HSE06 hybrid DFT predicts that intermetallic ZrNi<sub>2</sub>Cu (I4/mmm) has an electronic density of states near the Fermi level (within about 0.2 eV) of 0.318 states/eV per atom and an average electron speed at the Fermi level of 5.851 10⁵ m/s.
GGA-PBEsol predicts that ZnSnSbBi (R3m) has an electronic density of states near the Fermi level (within about 0.2 eV) of 0.190 states/eV per atom, an average electron speed at the Fermi level of 5.766 10⁵ m/s, an arithmetic mean of the Voigt and Reuss shear moduli of 15.55 GPa, a Young's modulus (Voigt–Reuss–Hill average) of 41.53 GPa, a C<sub>11</sub> of 67.29 GPa and a C<sub>12</sub> of 37.82 GPa.